Calculated properties

single Ti atom on unsupported 1H-phase MoTe2 monolayer with one Mo atom removed, at the transition state for passing through
functional: r²SCAN+rVV10
remark: the top is a crossing of two electronic states
out-of-plane distance from the centre plane of the sheet: 2.75 angstrom
Ti Bader charge: 1.25 e
μ_Ti (Hirshfeld): 1.20 Bohr magnetons
net spin magnetization: 2 Bohr magnetons
nearest-neighbor Ti–Te distance: 2.57 angstrom
E_def of the sheet: 0.89 eV

single Cd atom on freestanding pristine monolayer 1H-WSe2, where it lands
functional: r²SCAN+rVV10
remark: this method missed its lab check
out-of-plane distance from the centre plane of the sheet: 4.66 angstrom

Cu on free-standing graphene with an O_4 divacancy (O substituting rim carbons), at the transition state for passing through
functional: r²SCAN+rVV10
out-of-plane distance from the centre plane of the sheet: 2.15 angstrom
Cu Bader charge: 0.09 e
μ_Cu (Hirshfeld): 0.85 Bohr magnetons
net spin magnetization: 1 Bohr magnetons
nearest-neighbor Cu–O distance: 2.27 angstrom
nearest-neighbor Cu–C distance: 2.56 angstrom

single Ru atom on freestanding graphene containing a C monovacancy at 4% biaxial tension, where it lands
functional: r²SCAN+rVV10
remark: this method missed its lab check
out-of-plane distance from the centre plane of the sheet: 1.03 angstrom

one Al atom on free-standing monolayer 1H-WSe2 with two Se vacancies, one in each face and as close as they can be, where it lands
functional: r²SCAN+rVV10
remark: this method missed its lab check
out-of-plane distance from the centre plane of the sheet: 2.08 angstrom

single Co atom on free-standing graphene with a double vacancy in its 555-777 reconstruction, where it lands
functional: r²SCAN+rVV10
remark: this method missed its lab check
out-of-plane distance from the centre plane of the sheet: 1.72 angstrom

single Fe atom on unsupported graphene with a six-carbon pore, one hexagon in size, whose 6 pore-edge atoms are substituted by N, where it lands
functional: r²SCAN+rVV10
remark: this method missed its lab check
out-of-plane distance from the centre plane of the sheet: 0.00 angstrom

one Pd atom on free-standing pristine graphene, at 6% biaxial tension, where it lands
functional: r²SCAN+rVV10
remark: this method missed its lab check
out-of-plane distance from the centre plane of the sheet: 2.00 angstrom

lone manganese adatom on suspended monolayer graphene with a carbon monovacancy, where it lands
functional: r²SCAN+rVV10
remark: this method missed its lab check
out-of-plane distance from the centre plane of the sheet: 1.17 angstrom

one Ir atom on a perfect, vacancy-free 1T-PtSe2 ML sheet (freestanding), at its deepest site
functional: r²SCAN+rVV10
remark: a lower state that displaces an atom of the sheet isn't counted
out-of-plane distance from the centre plane of the sheet: 0.46 angstrom
Ir Bader charge: 0.26 e
μ_Ir (Hirshfeld): 0.10 Bohr magnetons
net spin magnetization: 1 Bohr magnetons
nearest-neighbor Ir–Se distance: 2.35 angstrom
nearest-neighbor Ir–Pt distance: 2.55 angstrom

Li adatom on free-standing 1H-MoSe2 monolayer with a MoSe_6 vacancy, one Mo removed with all six nearest Se, at its deepest site
functional: r²SCAN+rVV10
out-of-plane distance from the centre plane of the sheet: 0.85 angstrom
Li Bader charge: 0.89 e
μ_Li (Hirshfeld): 0.06 Bohr magnetons
net spin magnetization: 5 Bohr magnetons
nearest-neighbor Li–Mo distance: 3.30 angstrom

one Ru atom on free-standing pristine monolayer h-BN, at 2% biaxial tension, at the transition state for passing through
functional: r²SCAN+rVV10
out-of-plane distance from the centre plane of the sheet: 0.16 angstrom
Ru Bader charge: 0.30 e
μ_Ru (Hirshfeld): 1.47 Bohr magnetons
net spin magnetization: 2 Bohr magnetons
nearest-neighbor Ru–B distance: 1.91 angstrom
nearest-neighbor Ru–N distance: 1.95 angstrom

Ga single atom on pristine GaSe monolayer, free-standing, where it lands
functional: r²SCAN+rVV10
remark: this method missed its lab check
out-of-plane distance from the centre plane of the sheet: 4.38 angstrom

single Na adatom on suspended graphene containing a divacancy with its 4 edge atoms alternately replaced by N and O, where it lands
functional: r²SCAN+rVV10
remark: this method missed its lab check
out-of-plane distance from the centre plane of the sheet: 1.28 angstrom

lone rhenium adatom on suspended monolayer graphene with a carbon monovacancy, at the transition state for passing through
functional: r²SCAN+rVV10
out-of-plane distance from the centre plane of the sheet: 0.32 angstrom
Re Bader charge: 1.21 e
μ_Re (Hirshfeld): 1.76 Bohr magnetons
net spin magnetization: 3 Bohr magnetons
nearest-neighbor Re–C distance: 1.82 angstrom
E_def of the sheet: 3.20 eV

one Ni atom on free-standing graphene with a Stone-Wales defect, at the transition state for passing through
functional: r²SCAN+rVV10
out-of-plane distance from the centre plane of the sheet: 0.01 angstrom
Ni Bader charge: 0.64 e
μ_Ni (Hirshfeld): 0.00 Bohr magnetons
net spin magnetization: 0 Bohr magnetons
nearest-neighbor Ni–C distance: 1.72 angstrom
E_def of the sheet: 7.21 eV